First-principles data

Formula	System	Theory	Remark	Vacuum work function [eV]
Hf3SnSe4Te4	two-dimensional structure	DFT (PBE)	doubtful	5.16
RuOCl2	sheet, +1% biaxial strain in its plane	DFT (PBE)	-	5.77
Fe2AsCl	sheet	DFT (PBEsol)	doubtful	5.25
NaGaSSe	sheet	DFT (PBEsol)	doubtful	5.08
ZrSeTe	sheet	DFT (PBEsol)	-	4.97
Sn2Pt2S4Te3Se	two-dimensional structure	WC	doubtful	4.67
ordered Zr0.5Ti0.5Se2	two-dimensional structure	MS2	-	5.39
copper(II) telluride (CuTe)	two-dimensional structure, biaxial in-plane strain ε = +1%	DFT (PBEsol)	-	4.49
BiTaSe4	two-dimensional structure, +0.5% in-plane uniaxial strain perpendicular to the shortest lattice vector	MS2	-	5.62
NbWS2Te2	two-dimensional structure, biaxial in-plane strain ε = -0.5%	MS2	doubtful	4.94
ZrTiAs2Br2	two-dimensional structure	DFT (PBE)	-	4.95
Ga2SeTe2	two-dimensional structure	AM05	doubtful	5.34
ReSTe	two-dimensional structure, same cell size and shape as NbSTe	RPBE	doubtful	3.41
TaWO4	two-dimensional structure	RPBE	-	6.95
SnMoSe4	two-dimensional structure	DFT (PBEsol)	-	5.37
HfNbSeSTe2	two-dimensional structure	DFT (PBEsol)	-	4.76
WSeTe	sheet	PW91	-	4.62
ReSeTe	two-dimensional structure	DFT (PBE)	doubtful	3.54
niobium diselenide (NbSe2)	two-dimensional structure	DFT (PBE)	-	5.54
TaMoTe4	sheet	MS2	-	5.11
Pt2OTe	two-dimensional structure	DFT-LDA	doubtful	4.81
GeSb2S4	two-dimensional structure, same cell size and shape as GeSb2Se4	rev-vdW-DF2	doubtful	5.43
Nb2WMoS6Se2	two-dimensional structure, biaxial in-plane strain ε = -0.75%	DFT-LDA	doubtful	6.04
vanadium diselenide (VSe2)	two-dimensional structure, biaxial in-plane strain ε = +1%	r2SCAN meta-GGA	not the ground state; doubtful	5.44
TaWSe4	two-dimensional structure, +2% in-plane uniaxial strain perpendicular to the shortest lattice vector	DFT (PBE)	-	5.32
CuSnO2	two-dimensional structure, biaxial in-plane strain ε = +1.5%	DFT (PBEsol)	-	5.31
CrAsSe4	two-dimensional structure, biaxial in-plane strain ε = -3%	HSEsol	doubtful: this k-mesh is coarse for a metal	5.62
CuAlPBr	two-dimensional structure, biaxial in-plane strain ε = -1%	DFT-LDA	doubtful	4.75
V2CO2	two-dimensional structure	DFT (PBEsol)	-	5.33
TiSn2Se6	two-dimensional structure	DFT (PBEsol)	-	5.72
niobium disulphide (NbS2)	two-dimensional structure, same cell size and shape as NbSe2	DFT (PBEsol)	-	6.19
Hf3Se5Te	two-dimensional structure, biaxial in-plane strain ε = -2.4%	PW91	doubtful	5.03